Simulation summary

- an O vacancy in amorphous InGaZnO4, mean over 3 sites with 1 In + 2 Ga + 1 Zn around the O site, Fermi level at the conduction band minimum, against ½O2: HSE06 hybrid DFT (remark: a learned potential made the glass; not checked against measurements) formation energy at charge +2 3.41 eV
- Cl interstitial in 10:1:1 (In:Ga:Zn) amorphous In-Ga-Zn oxide, at a site where it rests at charge -1 as a chloride ion, with Cl bonded to In at 2.48 Å, In at 2.51 Å, Fermi level at the conduction band minimum, against ½Cl2: DD-PBE0 (remark: a learned potential made the glass; not checked against measurements; one site in one model; includes a lasting rearrangement of the glass) formation energy at charge -1 -1.21 eV
- CH2C(C)CH on Ru/Si-terminated RuSi(110) (CsCl prototype): RPBE//rev-vdW-DF2 (remark: the same calculation in rev-vdW-DF2 missed its lab check) E_f (vs. CH4(g), H2(g)) 7.17 eV
- Ru(chd) adsorbed on Ru(0001) precovered with 7.5 CO per nm², 1.59 nm² cell, chd: 1,3-cyclohexadiene: optB88-vdW//rev-vdW-DF2 (remark: the same calculation in rev-vdW-DF2 missed its lab check on clean surfaces) formation energy referenced to solid Ru and gas-phase CH4 and H2 5.71 eV
- BBB adsorbed on Rh(211): optB88-vdW//rev-vdW-DF2 (remark: the same calculation in rev-vdW-DF2 missed its lab check; the surface itself rearranges; some starts fell apart, so it may be short-lived) E_f (vs. BH3(g), H2(g)) -4.40 eV
- SiI3 adsorbed on Si/Ti-terminated C54-TiSi2(131) (axes a < b < c): RPBE//rev-vdW-DF2 (remark: the same calculation in rev-vdW-DF2 missed its lab check; some starts fell apart, so it may be short-lived) formation energy taking HI(g), SiH4(g) and H2(g) as reference states -3.32 eV
- interstitial O near the interface of amorphous SiO2 on amorphous InGaZnO4 (model 2), 1.1 Å into the amorphous InGaZnO4 from interface 2, bonded to 2 In + 1 Zn at charge +2, bonded to 2 In + 1 Zn at charge -2, Fermi level at the VBM of amorphous InGaZnO4, against O2 molecules: HISS (remark: one site in one model; not converged with the cell's size; not checked against measurements) formation energy of the defect with charge q = -1 3.23 eV, formation energy of the defect with charge q = -2 5.27 eV
- interstitial O near the interface of amorphous HfO2 on amorphous InGaZnO4, 0.5 Å into the amorphous HfO2 from interface 1, bonded to 1 Hf + 1 O + 1 Zn at charge 0, bonded to 1 Hf + 1 In + 1 Zn at charge -2, Fermi level at the VBM of amorphous InGaZnO4, against O2 molecules: HSE06 hybrid DFT (remark: one site in one model; its depth differs with its charge; not checked against measurements) formation energy of the defect with charge q = -1 3.12 eV
- CuCp adsorbed on Cu(111): r2SCAN+rVV10//rev-vdW-DF2 (remark: the same calculation in rev-vdW-DF2 missed its lab check) formation energy referenced to solid Cu and gas-phase CH4 and H2 6.38 eV
- CH3C(CH)N on the (111) surface of molybdenum: rev-vdW-DF2 (remark: this method missed its lab check) formation energy taking CH4(g), NH3(g) and H2(g) as reference states 1.16 eV
- SiH3 adsorbate on the Si termination of hexagonal MoSi2(10-11): r2SCAN+rVV10//rev-vdW-DF2 (remark: the same calculation in rev-vdW-DF2 missed its lab check; some starts fell apart, so it may be short-lived) E_f (vs. SiH4(g), H2(g)) -0.92 eV
- Al(CH3)2_ad on the NiAl(110) facet terminated by both Al and Ni and already bearing CH at a surface density of 6.4 nm⁻², 0.94 nm² cell: optB88-vdW//rev-vdW-DF2 (remark: the same calculation in rev-vdW-DF2 missed its lab check on clean surfaces; the layer has a lower arrangement that the search missed) formation energy referenced to solid Al and gas-phase CH4 and H2 -0.22 eV, ΔΔE_ads vs. clean surface (positive = weaker binding) -0.29 eV
- AlHCl adsorbed on Al-terminated γ-TiAl(110): rev-vdW-DF2 (remark: this method missed its lab check; some starts fell apart, so it may be short-lived) ΔE_form with Al(s) and HCl(g) as reference states -1.99 eV
- adsorbed IrO(acac) on the iridium (211) surface, acac: acetylacetonate: rev-vdW-DF2 (remark: this method missed its lab check) formation energy w.r.t. Ir(s) + CH4(g) + H2O(g) + H2(g) 4.05 eV
- (CH3)3CNH on the Al-terminated (110) surface of Al3Ta: r2SCAN+rVV10//rev-vdW-DF2 (remark: the same calculation in rev-vdW-DF2 missed its lab check) formation energy taking CH4(g), NH3(g) and H2(g) as reference states 1.57 eV
- F on O's site in amorphous In-Zn oxide (In:Zn = 1:2), at an O site originally bonded to In at 2.11 Å, In at 2.13 Å, In at 2.26 Å, In at 2.32 Å, Fermi level at the conduction band minimum, against ½F2 and ½O2: HISS (remark: a learned potential made the glass; not checked against measurements; one site in one model; includes a lasting rearrangement of the glass) formation energy at charge +1 -0.82 eV
- SiF2N(CH3)2* on NiSi(010) (Ni/Si termination, cell with b < a < c): rev-vdW-DF2 (remark: this method missed its lab check) formation energy with gas-phase CH4, NH3, SiH4, HF and H2 molecules as reference -2.71 eV
- single H2O inserted into amorphous In-Ga-Zn oxide (3:1:1 cation ratio) as an intact molecule or an OH pair, at a site beside a void where it rests at charge 0 as two hydroxyls, with O bonded to In at 2.15 Å, In at 2.19 Å, In at 2.23 Å, and O bonded to Ga at 2.14 Å, In at 2.25 Å, In at 2.32 Å, Fermi level at the conduction band minimum, against water vapour: HSE06 (relaxed in HSE06) (remark: a learned potential made the glass; not checked against measurements, and a related check on crystals missed; without dispersion; one site in one model) formation energy at charge 0 -1.07 eV
- surface species SiI2N(C(CH3)(NCH3))(CH3) on Si-terminated CoSi2(111): optB88-vdW//rev-vdW-DF2 (remark: the same calculation in rev-vdW-DF2 missed its lab check) formation energy with gas-phase CH4, NH3, SiH4, HI and H2 molecules as reference 0.12 eV
- near-interface O vacancy in SiO2/Si3N4, 5.2 Å into the amorphous SiO2 from interface 2, at a site bonded to 2 Si, Fermi level at the VBM of amorphous Si3N4, against O2 molecules: r2SCAN meta-GGA (remark: one site in one model; not converged with the cell's size; not checked against measurements) formation energy of the defect with charge q = +2 5.73 eV
- atomic Co adsorbed on Co/Si-terminated CoSi(100) precovered with 6.8 SiCl per nm², 1.17 nm² cell: RPBE//rev-vdW-DF2 (remark: the same calculation in rev-vdW-DF2 missed its lab check on clean surfaces; the layer has a lower arrangement that the search missed) E_f vs. bulk Co -0.42 eV, ΔΔE_ads vs. clean surface (positive = weaker binding) -1.38 eV
- oxygen vacancy near the Al2O3/GaN(0001) interface, 4.7 Å into the amorphous Al2O3 from interface 2, the N face, (000-1), of GaN against Al2O3, at a site bonded to 3 Al, Fermi level at the VBM of GaN, against O2 molecules: r2SCAN meta-GGA (remark: one site in one model; includes a wider rearrangement of the stack; a lower structure may be missing; not checked against measurements) formation energy of the defect with charge q = +2 2.06 eV
- NbI on the Si-terminated (10-12) surface of NbSi2: rev-vdW-DF2 (remark: this method missed its lab check) formation energy referenced to solid Nb and gas-phase HI and H2 -2.01 eV
- F_O in amorphous In-Ga oxide (In:Ga = 1:2), at an O site originally bonded to Ga at 1.90 Å, Ga at 1.90 Å, Ga at 1.97 Å, In at 2.54 Å, Fermi level at the conduction band minimum, against ½F2 and ½O2: r2SCAN meta-GGA (remark: a learned potential made the glass; not checked against measurements; one site in one model; in a larger cell the conduction band may take its electrons; includes a lasting rearrangement of the glass) formation energy at charge -1 2.02 eV